Calculated properties

Ca2AgZn2 (space group Immm) was studied in DFT (PBEsol), where its formation energy from the elements equals -0.3 eV atom⁻¹.
Within r²SCAN+rVV10, SrLaFe2O6 (space group Fm-3m) is found to have a formation energy from the elements of -2.6 eV atom⁻¹.
Within LAK, Y4Te3S4 (space group C2/m) (remark: doubtful: it includes the strain energy of another functional's geometry) is found to have a formation energy from the elements of -2.0 eV atom⁻¹.
Within PET-OMAD-S (machine-learned potential), Sc6ZnGeN8 (space group P-42m, #111) is found to have a formation energy from the elements of -1.3 eV atom⁻¹.
LaAgGaIn (space group F-43m, #216) was studied in WC (remark: doubtful: it includes the strain energy of another functional's geometry), where its formation energy from the elements equals -0.4 eV atom⁻¹.
CaSnN2 (space group I-42d, #122) was studied in PET-OMat-S (machine-learned potential) (remark: doubtful: it relaxed to a cell whose proportions differ from the given one's by over 8%), where its formation energy from the elements equals -0.5 eV atom⁻¹.
Within PET-OMAD-S (machine-learned potential), Nb3MoW (space group Cmcm) is found to have a formation energy from the elements of -0.1 eV atom⁻¹.
Within SevenNet-0+D3(BJ) (machine-learned potential), Ba2LaTaO6 (space group R-3, #148) is found to have a formation energy from the elements of -3.2 eV atom⁻¹.
Within MS-PBEl, HfZrSe2Te2 (space group C2/m, #12) (remark: doubtful: it includes the strain energy of another functional's geometry) is found to have a formation energy from the elements of -1.1 eV atom⁻¹.
Within rVV10, Ti3S5Se (space group P3m1, #156) is found to have a formation energy from the elements of -1.2 eV atom⁻¹.
chalcopyrite CuInTe2 was studied in MS2 (remark: doubtful: it includes the strain energy of another functional's geometry), where its formation energy from the elements equals -0.2 eV atom⁻¹. Experimentally, CuInTe2 (I-42d) has a formation enthalpy of -107.1 kJ/mol.
Ag4Pt2GaGe (space group P-6m2) was studied in SevenNet-l3i5 (machine-learned potential), where its formation energy from the elements equals -0.2 eV atom⁻¹.